Simulation summary

Cu2MgIn2S5 (C222_1), temperature: 300 by DFT (r2SCAN) => highest principal lattice thermal conductivity (LTC) at room temperature from an r2SCAN phonon BTE calculation 6.30 W m⁻¹ K⁻¹, Tr(κL)/3 of the isotopically pure material at room temperature (BTE, r2SCAN functional) 5.88 W m⁻¹ K⁻¹, proportion of heat-carrying phonon scattering due to four-phonon interactions in an r2SCAN BTE calculation at room temperature 15.2 %, phonon MFP at 50% of cumulative κL at room temperature from the Boltzmann transport equation with r2SCAN 172.9 nm, lattice contribution to the thermal conductivity along a at room temperature (Boltzmann transport, r2SCAN functional) 5.27 W m⁻¹ K⁻¹, phonon thermal conductivity along b at room temperature from r²SCAN Boltzmann transport calculations 5.99 W m⁻¹ K⁻¹
ZnPt3O6 (Cmmm) by r²SCAN+rVV10 => highest principal lattice thermal conductivity (LTC) at room temperature from an r2SCAN phonon BTE calculation 31.38 W m⁻¹ K⁻¹, increase in lattice thermal conductivity on isotopic purification at room temperature (dispersion-corrected r2SCAN) 1.69 %
DyTiO3Cl (C2/m) by DFT (r2SCAN) => highest principal lattice thermal conductivity (LTC) at room temperature from an r2SCAN phonon BTE calculation 5.65 W m⁻¹ K⁻¹
CaY2O4 (Pnma), temperature: 300 by DFT (r2SCAN) => highest principal lattice thermal conductivity (LTC) at room temperature from an r2SCAN phonon BTE calculation 4.70 W m⁻¹ K⁻¹, Tr(κL)/3 of the isotopically pure material at room temperature (BTE, r2SCAN functional) 3.11 W m⁻¹ K⁻¹, 4ph share of heat-carrying phonon scattering at room temperature in r2SCAN 12.33 %, phonon MFP at 50% of cumulative κL at room temperature from the Boltzmann transport equation with r2SCAN 8.5 nm, lattice contribution to the thermal conductivity along a at room temperature (Boltzmann transport, r2SCAN functional) 2.40 W m⁻¹ K⁻¹, phonon thermal conductivity along b at room temperature from r²SCAN Boltzmann transport calculations 4.70 W m⁻¹ K⁻¹
spinel cadmium indium sulfide by r²SCAN+rVV10 => highest principal lattice thermal conductivity (LTC) at room temperature from an r2SCAN phonon BTE calculation 6.14 W m⁻¹ K⁻¹
CdBe4Te5 (I-4), temperature: 300 by r²SCAN+rVV10 => highest principal lattice thermal conductivity (LTC) at room temperature from an r2SCAN phonon BTE calculation 12.03 W m⁻¹ K⁻¹, Tr(κL)/3 of the isotopically pure material at room temperature (BTE, r2SCAN functional) 12.75 W m⁻¹ K⁻¹, proportion of heat-carrying phonon scattering due to four-phonon interactions in an r2SCAN BTE calculation at room temperature 7.0 %, phonon MFP at 50% of cumulative κL at room temperature from the Boltzmann transport equation with r2SCAN 191.5 nm, lattice contribution to the thermal conductivity along a at room temperature (Boltzmann transport, r2SCAN functional) 12.03 W m⁻¹ K⁻¹, phonon thermal conductivity along b at room temperature from r²SCAN Boltzmann transport calculations 12.03 W m⁻¹ K⁻¹
STAS (Sr3Al3TaSi2O14) by DFT (r2SCAN) => highest principal lattice thermal conductivity (LTC) at room temperature from an r2SCAN phonon BTE calculation 3.16 W m⁻¹ K⁻¹
CdGa4Sb4S (R3m) by r²SCAN+rVV10 => highest principal lattice thermal conductivity (LTC) at room temperature from an r2SCAN phonon BTE calculation 14.33 W m⁻¹ K⁻¹
Zr3Te4S2 (C2/m), temperature: 300 by r²SCAN+rVV10 (remark: without scattering by electrons; metallic, and in good metals electrons carry most of the heat; the lattice part leaves out scattering by electrons, so may be too high) => highest principal lattice thermal conductivity (LTC) at room temperature from an r2SCAN phonon BTE calculation 7.97 W m⁻¹ K⁻¹, Tr(κL)/3 of the isotopically pure material at room temperature (BTE, r2SCAN functional) 4.78 W m⁻¹ K⁻¹, lattice contribution to the thermal conductivity along a at room temperature (Boltzmann transport, r2SCAN functional) 5.09 W m⁻¹ K⁻¹, phonon thermal conductivity along b at room temperature from r²SCAN Boltzmann transport calculations 7.97 W m⁻¹ K⁻¹, r2SCAN BTE lattice thermal conductivity along c at room temperature 1.11 W m⁻¹ K⁻¹
Mg3CrN4 (Pmn2_1) by DFT (r2SCAN) => highest principal lattice thermal conductivity (LTC) at room temperature from an r2SCAN phonon BTE calculation 29.45 W m⁻¹ K⁻¹
Mg2CdTe3 (Cc) by r²SCAN+rVV10 => highest principal lattice thermal conductivity (LTC) at room temperature from an r2SCAN phonon BTE calculation 4.84 W m⁻¹ K⁻¹
rocksalt barium telluride (Fm-3m) by DFT (r2SCAN) => highest principal lattice thermal conductivity (LTC) at room temperature from an r2SCAN phonon BTE calculation 8.30 W m⁻¹ K⁻¹